First-principles data

An O atom (bonded to 1 In and 2 Ga at 1.82 to 2.08 Å) in indium gallium oxide (amorphous, 1 In per 1 Ga) (quenched, defect-free, sample ID 8) was studied in LAK on r2SCAN geometries (remark: such values missed their lab check; a learned potential made the glass), where its ¹⁷O quadrupole coupling C_Q (eQV_zz/h) equals 4.58 MHz.
A tungsten–vacancy defect pair (W(Hf)–V(Hf)) in monoclinic hafnium dioxide (P2₁/c) (M_tot = 1 μ_B at q = +1, M_tot = 0 μ_B at q = 0, metastable state at q = 0) was studied in HSE06 (remark: one charge is never the lowest (negative U); the host also self-traps holes; such barriers missed their lab check, and real ones can be far lower), where its nonradiative hole capture barrier in the Marcus approximation, charge state 0 before capture equals 0.01 eV.
Within r2SCAN on HSE06 geometries, a carbon–zinc defect pair (C(O)–Zn(Al)) in sapphire (aluminium oxide) (charge -1, spin 1, about C1 symmetry, nucleus: Al with 5 O at 1.86 to 1.99 Å and 1 C at 1.94 Å, 1.94 Å from the atom with the most spin) (remark: the isotropic part lacks core polarization) is found to have a ²⁷Al isotropic hyperfine coupling constant of 24.8 MHz and a ²⁷Al dipolar hyperfine coupling b (A_∥ = a_iso + 2b) of 4.86 MHz.
Within PBEsol with a finer k-mesh on r2SCAN+rVV10 geometries, the Ag(001)/P4mm-PbTiO₃(001)/Ag(001) junction in short circuit (16 cation layers, TiO₂-terminated bottom and PbO-terminated top, fcc Ag strained to match the film, abrupt interfaces, single domain, polarization up after spontaneous reversal from down) (remark: the same calculation in HSE06 missed its lab check; the electrode is strained by up to 5.0%; sensitive to the k-mesh; a band edge is near the Fermi level in r2SCAN+rVV10, so carriers may spill into the film) is found to have an E_C − E_F at the interface that the polarisation points away from of 1.04 eV, an electron Schottky barrier height with polarization pointing toward the interface of 0.14 eV, a hole barrier Φ_h at the interface with negative bound polarization charge of 0.61 eV and a depth of the valence-band maximum below the electrode Fermi level (P toward the interface) of 1.51 eV.
Within PBEsol, the band of the bend of NH bonded to two Si (the 4th highest in wavenumber of 4 such; one mode per cell) at the reacting site after the step N-H* + SiCl4 → N-SiCl3* + HCl on (0001)-oriented β-Si₃N₄ with 6.0 NH₂ and 6.0 NH surface species per nm² (1.5 nm² per periodic cell) (remark: not checked against measurements; the product may have lower forms; rough, from few k-points) is found to have an IR intensity per cell summed over both in-plane directions of 43 km/mol.
Within HSE06, Zn_Hf near the a-HfO₂/a-InGa₃Zn₂O₈ interface (a-HfO₂ side, 5.6 Å from interface 2, site with 7 O nearest neighbors) (remark: one site in one model; a metastable level; the glass itself may hold the carrier; includes a wider rearrangement of the stack; involves a charge at which the stack's own anions bond to each other; not converged with the cell's size; this method missed its lab check) is found to have a defect level (+1/0) above E_V of a-InGa₃Zn₂O₈ of 0.53 eV, an E_C − E_t (+1/0, a-InGa₃Zn₂O₈) of 2.33 eV, a defect level (+1/0) above E_V of a-HfO₂ of 0.42 eV and an E_C − E_t (+1/0, a-HfO₂) of 5.13 eV.
Within PBEsol ΔSCF on r2SCAN+rVV10 geometries, a C atom (bonded to 3 H and Si; one of 3 alike) of intact adsorbed SiMe3(OH) on adsorbate-free Mo (110) facet (coverage 0.89 × 10¹⁴ cm⁻²) (remark: its lab check passed, but had no case like this) is found to have an E_B(C 1s) (E_F = 0, calibrated to one experimental line) of 284.34 eV.
Within LAK on r2SCAN geometries, an O atom (bonded to 2 In and 1 Ga; 3.83 Å from the defect) at an O vacancy holding one H (charge -1; as H on metal; the missing O was bonded to 3 Ga; nearest metals Ga at 2.0 Å, Ga at 2.0 Å, Ga at 2.6 Å, In at 3.2 Å and Ga at 3.3 Å) in indium gallium oxide (amorphous, 1 In per 2 Ga) (remark: such values missed their lab check; a learned potential made the glass; metals trap two of the electrons, and in HSE06 such forms are almost never as stable as charge +1) is found to have a ¹⁷O quadrupole coupling C_Q (eQV_zz/h) of 4.60 MHz.
Within PBE0-D3(BJ)/SMD//B3LYP-D4, the aqueous cleavage of the Si-Si bond of SiF3-SiH2F (a cluster model of silicon) by F⁻ (3 further explicit waters, etchant at 1 mol/L, associative path) (remark: this method missed its lab check; no saddle was found, so a constrained structure stands in for it) is found to have a ΔG_TS1 relative to the sum of the isolated reactants (Si–F bond making, T = 25 °C) of 36.8 kJ/mol and a Gibbs energy of the third transition state relative to the separated reactants, Si-Si breaks, 25 °C of 49.9 kJ/mol.
A substitutional copper impurity at the zirconium site (Cu(Zr)) in monoclinic zirconium oxide (P2₁/c) (N↑ − N↓ equivalent to 1 μB at q = 0 and 0 μB at q = -1) was studied in r2SCAN (remark: the spin is unsure; such energies were too low in their lab check), where its vertical emission energy for radiative electron capture at charge state 0 equals 2.49 eV.
Within TASK on r2SCAN geometries, As-site-doped GaAs (F-43m) with 6.9×10²⁰ Sn atoms per cm³ (3.12% of that sublattice) (without spin-orbit coupling, periodic arrangement of neutral dopant atoms, undoped bulk r2SCAN cell dimensions) (remark: not checked against measurements) is found to have an unfolded spectral weight at the Fermi wave vector k_F of 64 %, a Sn-derived fraction of the band at the Fermi level E_F of 16 % and a Fermi-surface band character from the original atom on the dopant site, before substitution of 2.3 %.
An O atom (neighbours Zn at 1.94 Å (which has 4 O), Zn at 1.95 Å (4 O), In at 2.11 Å (5 O); 3.9 Å from the defect) at an O vacancy (charge 0; the missing O was bonded to 1 In and 3 Zn; nearest metals Zn at 1.6 Å, Zn at 2.1 Å, Zn at 2.3 Å, In at 2.6 Å and Zn at 3.3 Å) in indium zinc oxide (amorphous, 1 In per 5 Zn) was studied in HSE06 on r2SCAN geometries (remark: such values missed their lab check; a learned potential made the glass), where its ¹⁷O quadrupole coupling C_Q (eQV_zz/h) equals -3.89 MHz and its electric-field-gradient (EFG) asymmetry η equals 0.75.